| Crystal | System | Theory | Remark | ε(+2/0) − E$_{VBM}$, 4H-SiC [eV] |
|---|---|---|---|---|
| oxygen vacancy near the interface between nitrided SiO$_2$ and the polar faces of 4H-SiC | 3.9 Å into the amorphous SiO$_2$ film, measured from interface 1 (Si-polar (0001) surface of 4H-SiC in contact with nitrided SiO$_2$), site with 2-fold coordination to Si | HISS | one site in one model; not converged with the cell's size; the same calculation in HSE06 missed its lab check | 0.86 |